Crystal; Functional; Remark; Barrier height from the adsorbed reactant to the transition state [eV]
the reaction MoHCp2* → MoH(Cp)* + (Cp)* on Mo(110); rev-vdW-DF2; "this method missed its lab check; the saddle has no imaginary mode on a rigid slab"; 0.30
the reaction Ru(cyclo[CH2CHCHCHCHCH])* → Ru* + cyclo[CH2CHCHCHCHCH]* on Ru(0001); optB88-vdW//rev-vdW-DF2; "the same calculation in rev-vdW-DF2 missed its lab check; the path may rise further; only an estimate, as no saddle converged"; 0.84